[LAK on r²SCAN geometries] InGaZnO4 (amorphous, low density, 5.24 g/cm³), O atom (bonded to 1 In and 2 Ga; 3.26 Å from the defect) at an O vacancy (charge +2; the missing O was bonded to 1 Ga and 2 Zn; nearest metals Zn at 2.1 Å, Zn at 3.1 Å, Zn at 3.3 Å, Zn at 3.4 Å and In at 3.4 Å) (remark: such values missed their lab check; a learned potential made the glass; includes a lasting rearrangement of the glass): ¹⁷O quadrupole coupling constant (C_Q) = 6.27 MHz
[r²SCAN] amorphous 1:1:2 indium-gallium-zinc oxide, O atom (bonded to 1 In, 1 Ga and 2 Zn at 1.86 to 2.21 Å), pristine structure from quench run 6 (remark: such values missed their lab check; a learned potential made the glass): ¹⁷O quadrupole coupling constant (C_Q) = 3.47 MHz, EFG tensor asymmetry = 0.67
[HSE06 on r²SCAN geometries] amorphous 4:1:1 indium-gallium-zinc oxide, O atom (bonded to 2 In and 2 Zn; 3.85 Å from the defect) at interstitial H (charge -1; as a hydroxyl; nearest metals Ga at 2.3 Å, In at 2.4 Å, In at 2.6 Å, Zn at 2.7 Å and In at 2.7 Å) (remark: such values missed their lab check; a learned potential made the glass; metals trap two of the electrons, and in HSE06 such forms are almost never as stable as charge +1): ¹⁷O quadrupole coupling constant (C_Q) = 1.94 MHz
[r²SCAN] amorphous In-Ga-Zn oxide (In:Ga:Zn = 10:1:1), O atom (bonded to 2 In and 1 Ga; 3.03 Å from the defect) at interstitial H (charge -1; as H on metal; nearest metals In at 1.9 Å, In at 2.0 Å, Ga at 2.8 Å, Ga at 3.0 Å and In at 3.1 Å) (remark: such values missed their lab check; a learned potential made the glass; usually not the lowest form at this charge): ¹⁷O quadrupole coupling constant (C_Q) = 2.42 MHz, EFG tensor asymmetry = 0.26
[HSE06 on r²SCAN geometries] amorphous In2O3, O atom (bonded to 3 In; 3.85 Å from the defect) at interstitial H (charge -1; as H on metal; nearest metals In at 1.9 Å, In at 2.0 Å, In at 2.8 Å, In at 2.8 Å and In at 3.1 Å) (remark: such values missed their lab check; a learned potential made the glass; usually not the lowest form at this charge; includes a lasting rearrangement of the glass): ¹⁷O quadrupole coupling constant (C_Q) = 2.48 MHz
[r²SCAN] amorphous indium-zinc oxide (2:1 In:Zn), O atom (bonded to 1 In and 3 Zn; 3.72 Å from the defect) at interstitial H (charge +1; as a hydroxyl; nearest metals Zn at 2.3 Å, In at 2.6 Å, In at 2.6 Å, Zn at 2.6 Å and In at 2.9 Å) (remark: such values missed their lab check; a learned potential made the glass): ¹⁷O quadrupole coupling constant (C_Q) = 1.94 MHz, EFG tensor asymmetry = 0.24
[LAK on r²SCAN geometries] amorphous In-Zn oxide (In:Zn = 1:2), O atom (bonded to 1 In and 3 Zn; 2.86 Å from the defect) at an O vacancy (charge 0; the missing O was bonded to 1 In and 3 Zn; nearest metals In at 1.3 Å, Zn at 1.7 Å, Zn at 2.4 Å, Zn at 2.6 Å and Zn at 3.5 Å) (remark: such values missed their lab check; a learned potential made the glass): ¹⁷O quadrupole coupling constant (C_Q) = 2.25 MHz
[LAK on r²SCAN geometries] amorphous indium-gallium oxide (2:1 In:Ga), O atom (bonded to 1 In and 2 Ga; to 2 In and 2 Ga without the defect; 3.82 Å from the defect) at interstitial H (charge -1; as a hydroxyl; nearest metals In at 2.4 Å, In at 2.6 Å, In at 2.7 Å, In at 2.8 Å and Ga at 3.1 Å) (remark: such values missed their lab check; a learned potential made the glass; metals trap two of the electrons, and in HSE06 such forms are almost never as stable as charge +1): ¹⁷O quadrupole coupling constant (C_Q) = 4.66 MHz
[r²SCAN] amorphous indium-gallium oxide (1:2 In:Ga), O atom (bonded to 2 In and 1 Ga; 3.55 Å from the defect) at an O vacancy holding one H (charge -1; as H on metal; the missing O was bonded to 4 In; nearest metals In at 2.0 Å, In at 2.1 Å, In at 2.2 Å, In at 2.8 Å and Ga at 3.3 Å) (remark: such values missed their lab check; a learned potential made the glass; metals trap two of the electrons, and in HSE06 such forms are almost never as stable as charge +1; the sign means little, as η is near 1): ¹⁷O quadrupole coupling constant (C_Q) = 3.33 MHz, EFG tensor asymmetry = 0.96
[r²SCAN] amorphous 1:3:2 indium-gallium-zinc oxide, O atom (bonded to 2 In and 2 Ga; to 1 In and 2 Ga without the defect; 3.92 Å from the defect) at an O vacancy holding one H (charge +1; as H on metal; the missing O was bonded to 3 Ga; nearest metals Ga at 1.7 Å, Ga at 2.0 Å, Ga at 2.2 Å, Ga at 3.5 Å and Ga at 3.5 Å) (remark: such values missed their lab check; a learned potential made the glass): ¹⁷O quadrupole coupling constant (C_Q) = 2.15 MHz, EFG tensor asymmetry = 0.64
[LAK on r²SCAN geometries] amorphous In-Ga-Zn oxide (In:Ga:Zn = 5:1:3), O atom (bonded to 1 In, 2 Ga and 1 Zn; 3.63 Å from the defect) at interstitial H (charge -1; as a hydroxyl; nearest metals Zn at 2.4 Å, Zn at 2.4 Å, In at 2.7 Å, In at 2.7 Å and Ga at 2.7 Å) (remark: such values missed their lab check; a learned potential made the glass; it may ionize in a larger cell; metals trap two of the electrons, and in HSE06 such forms are almost never as stable as charge +1): ¹⁷O quadrupole coupling constant (C_Q) = 3.03 MHz
[r²SCAN] amorphous 2:2:1 indium-gallium-zinc oxide, O atom (bonded to 1 In, 1 Ga and 1 Zn; to 2 In, 1 Ga and 1 Zn without the defect; 1.54 Å from the defect) at interstitial H (charge +1; as a hydroxyl; nearest metals In at 2.3 Å, In at 2.6 Å, In at 2.7 Å, In at 2.7 Å and Ga at 3.0 Å) (remark: such values missed their lab check; a learned potential made the glass; includes a lasting rearrangement of the glass): ¹⁷O quadrupole coupling constant (C_Q) = -3.52 MHz, EFG tensor asymmetry = 0.80
[LAK on r²SCAN geometries] amorphous indium-gallium oxide (1:5 In:Ga), O atom (of a hydroxyl; neighbours Ga at 1.83 Å (which has 4 O), Ga at 2.07 Å (5 O); H at 0.983 Å; 0.98 Å from the defect) at interstitial H (charge +1; as a hydroxyl; nearest metals Ga at 2.3 Å, Ga at 2.6 Å, Ga at 2.6 Å, Ga at 2.7 Å and Ga at 2.9 Å) (remark: such values missed their lab check; a learned potential made the glass): ¹⁷O quadrupole coupling constant (C_Q) = 7.04 MHz, EFG tensor asymmetry = 0.71
[r²SCAN] amorphous 5:1:6 indium-gallium-zinc oxide, O atom (bonded to 2 In and 2 Zn; to 1 In and 2 Zn without the defect; 2.82 Å from the defect) at interstitial H (charge -1; as a hydroxyl; nearest metals In at 2.5 Å, In at 2.6 Å, Zn at 2.6 Å, Zn at 2.7 Å and In at 2.9 Å) (remark: such values missed their lab check; a learned potential made the glass; it may ionize in a larger cell; metals trap two of the electrons, and in HSE06 such forms are almost never as stable as charge +1; includes a lasting rearrangement of the glass; the sign means little, as η is near 1): ¹⁷O quadrupole coupling constant (C_Q) = -2.56 MHz, EFG tensor asymmetry = 0.97
[LAK on r²SCAN geometries] amorphous indium-zinc oxide (1:1 In:Zn), O atom (bonded to 2 In and 2 Zn; 2.93 Å from the defect) at an O vacancy (charge 0; the missing O was bonded to 3 In and 1 Zn; nearest metals Zn at 1.8 Å, In at 2.0 Å, In at 2.5 Å, In at 2.7 Å and Zn at 2.8 Å) (remark: such values missed their lab check; a learned potential made the glass): ¹⁷O quadrupole coupling constant (C_Q) = 1.46 MHz
[r²SCAN] amorphous In-Ga-Zn oxide (In:Ga:Zn = 3:1:1), O atom (bonded to 2 In, 1 Ga and 1 Zn; 2.77 Å from the defect) at an O vacancy (charge 0; the missing O was bonded to 3 In and 1 Ga; nearest metals Ga at 1.6 Å, In at 1.8 Å, In at 2.4 Å, In at 2.7 Å and In at 3.4 Å) (remark: such values missed their lab check; a learned potential made the glass): ¹⁷O quadrupole coupling constant (C_Q) = 1.28 MHz, EFG tensor asymmetry = 0.46
[LAK on r²SCAN geometries] amorphous indium-zinc oxide (1:3 In:Zn), O atom (bonded to 2 In and 2 Zn; 2.84 Å from the defect) at an O vacancy holding one H (charge +1; as H on metal; the missing O was bonded to 1 In and 3 Zn; nearest metals Zn at 1.9 Å, Zn at 1.9 Å, Zn at 2.5 Å, In at 2.7 Å and In at 3.3 Å) (remark: such values missed their lab check; a learned potential made the glass; the structure isn't a minimum in HSE06): ¹⁷O quadrupole coupling constant (C_Q) = -1.99 MHz
[HSE06 on r²SCAN geometries] amorphous 4:2:3 indium-gallium-zinc oxide, O atom (bonded to 2 In, 1 Ga and 1 Zn; 2.72 Å from the defect) at an O vacancy holding two H (charge 0; as two H on metals; the missing O was bonded to 3 In and 1 Zn; nearest metals Zn at 2.1 Å, In at 2.2 Å, In at 2.3 Å, In at 2.5 Å and Zn at 3.1 Å) (remark: such values missed their lab check; a learned potential made the glass): ¹⁷O quadrupole coupling constant (C_Q) = -2.10 MHz
[HSE06 on r²SCAN geometries] amorphous gallium-zinc oxide (2:1 Ga:Zn), O atom (bonded to 2 Ga and 1 Zn; 3.86 Å from the defect) at interstitial H (charge +1; as a hydroxyl; nearest metals Zn at 2.3 Å, Ga at 2.4 Å, Zn at 2.6 Å, Zn at 2.8 Å and Ga at 3.1 Å) (remark: such values missed their lab check; a learned potential made the glass): ¹⁷O quadrupole coupling constant (C_Q) = 4.74 MHz
[r²SCAN] amorphous 3:2:1 indium-gallium-zinc oxide, O atom (bonded to 2 In and 2 Ga; 2.47 Å from the defect) at an O vacancy holding two H (charge 0; as two H on metals; the missing O was bonded to 2 In and 1 Zn; nearest metals In at 2.0 Å, Zn at 2.3 Å, In at 2.4 Å, Ga at 2.8 Å and Ga at 3.4 Å) (remark: such values missed their lab check; a learned potential made the glass): ¹⁷O quadrupole coupling constant (C_Q) = -2.94 MHz, EFG tensor asymmetry = 0.76
[r²SCAN] amorphous Ga2O3, O atom (bonded to 3 Ga; 2.61 Å from the defect) at an O vacancy holding one H (charge -1; as H on metal; the missing O was bonded to 3 Ga; nearest metals Ga at 1.7 Å, Ga at 1.8 Å, Ga at 2.5 Å, Ga at 3.0 Å and Ga at 3.7 Å) (remark: such values missed their lab check; a learned potential made the glass; metals trap two of the electrons, and in HSE06 such forms are almost never as stable as charge +1; the sign means little, as η is near 1): ¹⁷O quadrupole coupling constant (C_Q) = 2.97 MHz, EFG tensor asymmetry = 0.96
[HSE06 on r²SCAN geometries] amorphous 2:1:3 indium-gallium-zinc oxide, O atom (bonded to 1 In and 3 Zn; 3.35 Å from the defect) at an O vacancy holding one H (charge -1; as H on metal; the missing O was bonded to 1 In, 2 Ga and 1 Zn; nearest metals Ga at 1.3 Å, In at 1.7 Å, Zn at 2.7 Å, Ga at 3.1 Å and Zn at 3.3 Å) (remark: such values missed their lab check; a learned potential made the glass; metals trap two of the electrons, and in HSE06 such forms are almost never as stable as charge +1): ¹⁷O quadrupole coupling constant (C_Q) = -3.31 MHz
[r²SCAN] amorphous 1:3:6 indium-gallium-zinc oxide, O atom (neighbours Zn at 1.90 Å (which has 4 O), Zn at 1.97 Å (4 O), Zn at 2.00 Å (4 O), Zn at 2.09 Å (5 O); 3.06 Å from the defect) at an O vacancy holding one H (charge -1; as H on metal; the missing O was bonded to 2 Ga and 2 Zn; nearest metals Ga at 1.3 Å, Zn at 1.8 Å, Zn at 2.0 Å, Zn at 3.1 Å and Ga at 3.6 Å) (remark: such values missed their lab check; a learned potential made the glass; metals trap two of the electrons, and in HSE06 such forms are almost never as stable as charge +1; includes a lasting rearrangement of the glass): ¹⁷O quadrupole coupling constant (C_Q) = 2.07 MHz, EFG tensor asymmetry = 0.15
[r²SCAN] amorphous 2:1:2 indium-gallium-zinc oxide, O atom (bonded to 1 In, 1 Ga and 1 Zn; 3.77 Å from the defect) at interstitial H (charge +1; as a hydroxyl; nearest metals Zn at 2.4 Å, In at 2.5 Å, Ga at 2.5 Å, Ga at 2.5 Å and Zn at 2.6 Å) (remark: such values missed their lab check; a learned potential made the glass): ¹⁷O quadrupole coupling constant (C_Q) = 4.59 MHz, EFG tensor asymmetry = 0.11